First-principles data

GaSbO4 in C2/m | HSE06 | average distance from Ga to its 6 nearest neighbors: 2.012 Å
tantalum tungsten nitride TaWN in P31m | LDA | average DOS within approximately ±0.4 eV of the Fermi level: 0.481 states/eV per atom